## Co (P63/mmc), (40-41) surface, unreconstructed, terrace ending in a close pair of planes, vicinal to (10-10), lowest-energy edge termination in PBEsol, whose least coordinated atom is Co with 8 neighbours
RPBE on rescaled PBEsol geometries results
remark: not checked against measurements
work function φ: 4.5 eV
lab value: Co (hcp, P63/mmc): work function = 5 eV